Simulation summary

crystal  system  method  remark  minimum B-N bond distance at the defect site [Å]
wurtzite aluminium nitride  vacancy–boron complex (Va_Al–B_Al), C1 geometry, q = -3  HSE06 at r2SCAN's lattice  the structure may be metastable in r2SCAN  1.511